crystal; symmetry; method; remark; highest zone-center phonon frequency [cm⁻¹]
Ag3Au3In2; P3m1, #156; DFT-PBEsol; without LO-TO splitting; 168
Ga5La4Y; P4/mmm, #123; DFT-PBEsol; without LO-TO splitting; 154
FePdNi3; P-1; PET-OMat-S (machine-learned potential); without LO-TO splitting; 281
Cr5W4; I4/mmm, #139; MACE-MPA-0 (machine-learned potential); without LO-TO splitting; 289
Ba2Bi2Sn; Immm, #71; SevenNet-0 (machine-learned potential); without LO-TO splitting; 79
ordered In0.8Al0.2As; I-4, #82; DFT-PBEsol; without LO-TO splitting; 330
Ag4Si; P-421c, #114; PET-OMat-S (machine-learned potential); without LO-TO splitting; 320
H2HfSe; R-3m, #166; MACE-MPA-0+D3(BJ) (machine-learned potential); without LO-TO splitting; 1310
LiNbOsSn; F-43m; PET-MAD-S 1.6 (machine-learned potential); without LO-TO splitting; 372
Bi2Ge2O7; C2/m, #12; MACE-MPA-0 (machine-learned potential); without LO-TO splitting; 833
Bi2CaIn2; P63/mmc, #194; PET-OMAD-S (machine-learned potential); without LO-TO splitting; 171
ordered Hf1.5Zr0.5Rh; P4/mmm, #123; PET-OMAD-S (machine-learned potential); without LO-TO splitting; 185
MgSi2SrZn2; P-3m1, #164; MACE-MPA-0 (machine-learned potential); without LO-TO splitting; 251
C4NbTa2Ti; P4mm, #99; PET-OMAD-S (machine-learned potential); without LO-TO splitting; 698
ordered Mg0.5Hg0.5Te; I-42d, #122; DFT-PBEsol; without LO-TO splitting; 253
YCu2As2; P-3m1; PET-OMat-S (machine-learned potential); without LO-TO splitting; 213
OSbSe; C2, #5; MACE-MPA-0+D3(BJ) (machine-learned potential); "doubtful: it relaxed to a cell whose proportions differ from the given one's by over 8%; without LO-TO splitting"; 491
Co2In3; P-3m1, #164; PET-OMat-S (machine-learned potential); without LO-TO splitting; 216
AlBa2GaPd6; R-3, #148; PET-OMat-S (machine-learned potential); without LO-TO splitting; 329
At3Sb; R-3, #148; rVV10; without LO-TO splitting; 136
Pt3Rh2; I4/mmm, #139; DFT-PBEsol; without LO-TO splitting; 220
ScVFe2; P4/mmm; vdW-DF3-opt2; without LO-TO splitting; 355
CoHfMoTi; F-43m, #216; DFT-PBEsol; without LO-TO splitting; 241
Al6Pd5; C2/m, #12; PET-MAD-S 1.6 (machine-learned potential); without LO-TO splitting; 344
AlAu6Pd2; C2/m, #12; DFT (r2SCAN); without LO-TO splitting; 327
ordered ScSe0.5S0.5; R3m, #160; DFT-PBEsol; without LO-TO splitting; 358
Cd3Hg2S4Se; I-4m2, #119; Stillinger-Weber (force field); without LO-TO splitting; 378
Co3GeNiSi; Pmn21, #31; MACE-MPA-0 (machine-learned potential); without LO-TO splitting; 354
Ag2CuSe4Sn; I-42m, #121; SevenNet-l3i5 (machine-learned potential); without LO-TO splitting; 201
ordered AlP0.2Sb0.8; R3m, #160; PET-OMAD-S+D3(BJ) (machine-learned potential); without LO-TO splitting; 424
CoPt5Cu4; P4/mmm; DFT-PBEsol; without LO-TO splitting; 258
MgSc2Zn; Fm-3m; DFT-PBEsol; without LO-TO splitting; 279